First-principles data

We ran optPBE-vdW on tetragonal V$_{3}$W$_{5}$ [P4/mmm, tetragonal] and found that its D(E) averaged from about 0.4 eV below to about 0.4 eV above E$_{F}$ is 0.605 states/eV per atom.
When the neutral arsenic vacancy in trigonal Ti$_{6}$AlAs$_{2}$ [P31m, trigonal] (27 atoms per supercell) is calculated with HISS, the D(E) averaged from about 0.4 eV below to about 0.4 eV above E$_{F}$ is 0.479 states/eV per atom.
We ran r2SCAN+SOC on HfZr2NbN4 [P4/mmm] and found that its D(E) averaged from about 0.4 eV below to about 0.4 eV above E$_{F}$ is 0.321 states/eV per atom.
When H substituting for O (4-fold site) in CaCu2O3 [Pmmn] (4.17% H) is calculated with DFT (PBEsol), the D(E) averaged from about 0.4 eV below to about 0.4 eV above E$_{F}$ is 0.281 states/eV per atom.
When a neutral Pt-on-Nb antisite in Ta3Nb3Pt2 [R32] (32-atom cell) is calculated with r2SCAN+SOC, the D(E) averaged from about 0.4 eV below to about 0.4 eV above E$_{F}$ is 0.847 states/eV per atom.
When tetragonal Ag$_{3}$SiTe$_{4}$ [I$\bar{4}$2m, tetragonal] is calculated with DFT-LDA, the D(E) averaged from about 0.4 eV below to about 0.4 eV above E$_{F}$ is 0.496 states/eV per atom.
We ran DFT-LDA on a neutral indium antisite on the gallium site in monoclinic InGa$_{2}$AlAs$_{4}$ [C2/m, monoclinic] (32 atoms per supercell) and found that its D(E) averaged from about 0.4 eV below to about 0.4 eV above E$_{F}$ is 0.385 states/eV per atom.
We ran BEEF-vdW on boron replacing carbon (site 1 of 4) in triclinic ordered Si$_{3.5}$Ge$_{1.5}$C$_{2}$ [P1, triclinic] (1 of 8 replaced) and found that its D(E) averaged from about 0.4 eV below to about 0.4 eV above E$_{F}$ is 0.118 states/eV per atom.